Compound; Space group; Case; Functional; Result
Au2Ga2Sb; P63/mmc; -; r²SCAN; "density 10.36 g/cm³; energy above competing phases 56 meV/atom; cohesive energy 3.13 eV/atom; states at Fermi level 0.34 per eV per atom"
Ta₂NbRe; Fm3̄m; -; r²SCAN; "density 15.79 g/cm³; energy above competing phases 26 meV/atom; cohesive energy 7.68 eV/atom; states at Fermi level 0.76 per eV per atom"
Ca₁₆N₈TeF₇; P1̄; -; HSE; "density 3.09 g/cm³; energy above competing phases 101 meV/atom"
Ni₂FeSbO₆; R3; -; r2SCAN+U; "density 6.16 g/cm³; energy above competing phases 32 meV/atom"
ZnAl₁₀O₁₆; R3m; -; r²SCAN; "density 3.92 g/cm³; energy above competing phases 29 meV/atom; cohesive energy 6.24 eV/atom"
Hf₄Bi₃Sb; P4mm; no spin; r2SCAN+rVV10; "density 12.17 g/cm³; cohesive energy 4.97 eV/atom; states at Fermi level 0.536 per eV per atom"
FeB₂ (iron diboride); Pnma; -; GGA-PBEsol; "density 6.10 g/cm³; energy above competing phases -68 meV/atom"
RhPtBeZn; F4̄3m; -; r²SCAN; "density 12.47 g/cm³; energy above competing phases 93 meV/atom; cohesive energy 4.70 eV/atom; states at Fermi level 0.25 per eV per atom"
Sc₇GeS₅; Cmcm; -; r²SCAN; "density 3.77 g/cm³; energy above competing phases 15 meV/atom; cohesive energy 5.41 eV/atom; states at Fermi level 0.60 per eV per atom"
In₂SbSe; P4/mmm; -; GGA-PBEsol; "density 6.91 g/cm³; energy above competing phases 26 meV/atom; states at Fermi level 0.33 per eV per atom"
Gd₃BiO₄Br₄; Amm2; -; r²SCAN; "density 6.83 g/cm³; energy above competing phases -5 meV/atom; cohesive energy 5.28 eV/atom"
Sc₅MgCo₄; P4/mmm; -; r²SCAN; "density 4.67 g/cm³; energy above competing phases 3 meV/atom; cohesive energy 4.35 eV/atom; states at Fermi level 0.37 per eV per atom"